First-principles data

With r²SCAN, we obtain for TiTa$_{3}$In$_{2}$C$_{2}$ [P3m1, #156] a reflectivity at 450 nm of 48 %, a reflectivity at 550 nm of 44 %, a reflectivity at 633 nm of 47 % and a reflectivity at 650 nm of 48 %.
Calculations on Pd2Ag4Au3 [C2/m] with r²SCAN yield a reflectivity at 450 nm of 51 %, a reflectivity at 550 nm of 56 %, a reflectivity at 633 nm of 62 % and a reflectivity at 650 nm of 63 %.
With r²SCAN, we obtain for Sc$_{4}$ZrIn [Pmmm, #47] a reflectivity at 450 nm of 47 %, a reflectivity at 550 nm of 55 %, a reflectivity at 633 nm of 57 % and a reflectivity at 650 nm of 57 %.
With r²SCAN, we obtain for Ca$_{2}$AgAu$_{3}$ [Cm, #8] a reflectivity at 450 nm of 57 %, a reflectivity at 550 nm of 60 %, a reflectivity at 633 nm of 52 % and a reflectivity at 650 nm of 50 %.
With r²SCAN, we obtain for Sc$_{3}$Ni$_{8}$In [R3m, #160] a reflectivity at 450 nm of 54 %, a reflectivity at 550 nm of 56 %, a reflectivity at 633 nm of 62 % and a reflectivity at 650 nm of 64 %.
Calculations on Ga$_{6}$Al [P4/mmm, #123] with r²SCAN yield a reflectivity at 450 nm of 90 %, a reflectivity at 550 nm of 90 %, a reflectivity at 633 nm of 89 % and a reflectivity at 650 nm of 89 %.
Calculations on ZrPdCu2 [Cmcm] with r²SCAN yield a reflectivity at 450 nm of 53 %, a reflectivity at 550 nm of 56 %, a reflectivity at 633 nm of 54 % and a reflectivity at 650 nm of 53 %.
Calculations on LaMgPd$_{2}$Si$_{2}$ [P$\bar{3}$m1, #164] with r²SCAN yield a reflectivity at 450 nm of 37 %, a reflectivity at 550 nm of 38 %, a reflectivity at 633 nm of 47 % and a reflectivity at 650 nm of 51 %.
Calculations on MnTaTe$_{4}$ [P$\bar{3}$m1, #164] with r2SCAN+rVV10 yield a reflectivity at 450 nm of 33 %, a reflectivity at 550 nm of 42 %, a reflectivity at 633 nm of 41 % and a reflectivity at 650 nm of 42 %.
Calculations on Sc$_{3}$ZrP$_{4}$ [Cmmm, #65] with r²SCAN yield a reflectivity at 450 nm of 42 %, a reflectivity at 550 nm of 41 %, a reflectivity at 633 nm of 37 % and a reflectivity at 650 nm of 36 %.
Calculations on In4GaSn4 [P2/m] with r²SCAN yield a reflectivity at 450 nm of 88 %, a reflectivity at 550 nm of 87 %, a reflectivity at 633 nm of 84 % and a reflectivity at 650 nm of 84 %.
Calculations on Zr$_{3}$NiRh$_{2}$Ga$_{3}$ [P$\bar{6}$2m, #189] with r²SCAN yield a reflectivity at 450 nm of 53 %, a reflectivity at 550 nm of 54 %, a reflectivity at 633 nm of 55 % and a reflectivity at 650 nm of 54 %.